Simulation summary

crystal & symmetry & system & method & remark & result \\
\hline
PbMgF$_6$ & R-3, No. 148 & at 300 kelvin & r²SCAN & - & κ$_L$ along a in a single 100 nm grain 3.3 W/(m K); single-grain lattice thermal conductivity κ$_l$ (b axis, 100 nm grain) 3.3 W/(m K); lattice thermal conductivity along the c axis within a single 100 nm grain 4.4 W/(m K) \\
Zr$_2$Pd$_2$InBi & I-42d, No. 122 & conduction electrons & r²SCAN + spin-orbit coupling & The undoped crystal's own electrons and holes change the coefficient by 10 μV/K or more up to 10¹⁹ per cm³ at 600 K and up to 10²⁰ at 900 K, and the second set's often at heavier doping and lower temperature too. Those values hang on the gap, and on giving electrons and holes the same relaxation time. HSE06 gives these bands a gap of 0.56 eV & thermoelectric power at 600 K and a carrier density of 1e+18 cm⁻³ -256 uV/K; thermoelectric power at 600 K and a carrier density of 1e+19 cm⁻³ -425 uV/K; thermoelectric power at 600 K and a carrier density of 1e+20 cm⁻³ -255 uV/K; thermoelectric power at 600 K and a carrier density of 1e+21 cm⁻³ -89 uV/K \\
orthorhombic BWO & Pca2$_1$, No. 29 & at 300 kelvin & r²SCAN & - & median free path of the heat carriers 3.0 nm; median group velocity of heat-carrying phonons 2.0 km s⁻¹; median relaxation time τ of the heat carriers 3.0 ps \\
MgTeO$_4$ & Cmmm, No. 65 & at 600 kelvin & r²SCAN & - & median group velocity v$_g$ of the heat carriers in the most thermally resistive direction 2.3 km s⁻¹; median lifetime of the phonons responsible for heat conduction along the hardest heat-flow direction 6.4 ps \\
Cu$_2$In$_2$SiS$_6$ & Cc, No. 9 & holes & r²SCAN + spin-orbit coupling & The undoped crystal's own electrons and holes change the coefficient by 10 μV/K or more up to 10¹⁸ per cm³ at 600 K and up to 10¹⁹ at 900 K, and the second set's often at heavier doping and lower temperature too. Those values, of which some even have their sign reversed, hang on the gap, and on giving electrons and holes the same relaxation time. r2SCAN usually makes a gap too narrow. HSE06 gives these bands a gap of 1.69 eV & thermoelectric power at 600 K and a carrier density of 1e+18 cm⁻³ 706 uV/K; thermoelectric power at 600 K and a carrier density of 1e+19 cm⁻³ 532 uV/K; thermoelectric power at 600 K and a carrier density of 1e+20 cm⁻³ 337 uV/K; thermoelectric power at 600 K and a carrier density of 1e+21 cm⁻³ 158 uV/K \\
BaGa$_4$O$_7$ & P6$_3$/m, No. 176 & - & r²SCAN & - & mean CLTE (100 K) 2.5 10⁻⁶/K; mean CLTE (200 K) 4.8 10⁻⁶/K; mean CLTE (300 K) 6.2 10⁻⁶/K; mean CLTE (400 K) 7.0 10⁻⁶/K; mean CLTE (500 K) 7.4 10⁻⁶/K; mean CLTE (700 K) 7.8 10⁻⁶/K \\
TlSn$_2$Br$_5$ & I4/mcm, No. 140 & holes & r²SCAN + spin-orbit coupling & - & thermoelectric power at 300 K and a carrier density of 1e+18 cm⁻³ 676 uV/K; thermoelectric power at 300 K and a carrier density of 1e+19 cm⁻³ 477 uV/K; thermoelectric power at 300 K and a carrier density of 1e+20 cm⁻³ 279 uV/K; thermoelectric power at 300 K and a carrier density of 1e+21 cm⁻³ 92 uV/K \\
Sr$_3$B$_2$Se$_6$ & C2/c, No. 15 & at 300 kelvin & r²SCAN+rVV10 & - & cubic-to-harmonic force ratio in percent at classical thermal displacements 18; 4ph percentage of the scattering rate of heat-carrying modes 7; Wigner coherence term as a percentage of total κ$_L$ 15 \\